Crystal, Symmetry, Case, Functional, Remark, Surface energy [J/m2]
NaLiGa8, C2/m, "(010) surface, 4.2 Å film", r2SCAN+D3(BJ)-ATM, doubtful: it includes the strain energy of another functional's geometry, 0.8
L12 AgPt3, Pm-3m, "(111) surface, 9.1 Å film", GGA-PBEsol, -, 1.5
(0 0 1) rock salt LaTe surface, No. 225, 19.5 Å slab, RPBE, doubtful: it includes the strain energy of another functional's geometry, 0.2
(1 1 0) Co2CdSi surface, No. 123, 7.9 Å slab, GGA-PBE, -, 1.5